Calculated properties

Calculations on interstitial C near the interface of SiO2 on 4H-SiC(1-100) (0.6 Å into the amorphous SiO2 from interface 2, bonded to 1 O + 1 Si at charge +2, bonded to 3 Si at charge -2) with HISS (remark: one site in one model; the same calculation in HSE06 missed its lab check) yield a (+1/0) charge transition level above the VBM of 4H-SiC of 0.95 eV.